Calculated properties

fluorinated wurtzite ZnO(10-10) (F coverage 11.9 nm⁻²), surface Zn atom (bonded to 2 O and 2 F, and to F of the adsorbate; 2.7 Å below the adsorbate-free surface's top heavy atom) beside reacted XeF2 (split into FXe (on O) and F (on Zn)), 0.75 nm⁻² coverage by PBEsol ΔSCF on r2SCAN+rVV10 geometries (remark: its lab check passed, but had no case like this; the surface is metastable, as it has a lower form; its calibration, in a metal, may not carry over; other products may be lower) => BE(Zn 2p3/2) relative to E_vac of the surface prior to adsorption (single-line experimental calibration) 1028.28 eV